Computed values

ZnHf₂N₃ in R3m, No. 160 | r2SCAN | atomic volume: 11.9 Å^3/atom
Ba₂ScVO₆ in Fm-3m, No. 225 | r2SCAN | atomic volume: 13.0 Å^3/atom
Cu2SnS2 in P-3m1 | r2SCAN | atomic volume: 18.1 Å^3/atom
CaMg₂GaN₃ in Cm, No. 8 | r2SCAN | atomic volume: 13.5 Å^3/atom
tantalum diarsenide (TaAs₂) in C2/m, No. 12 | r2SCAN+rVV10 | atomic volume: 17.9 Å^3/atom
lithium zinc germanate (Li₂ZnGeO₄) in Pc, No. 7 | r2SCAN+rVV10 | atomic volume: 10.7 Å^3/atom
YZn₂Al₆P₈ in P3m1, No. 156 | r2SCAN | atomic volume: 19.9 Å^3/atom
Sr2Mg3Ag in R-3m | PBE | atomic volume: 29.3 Å^3/atom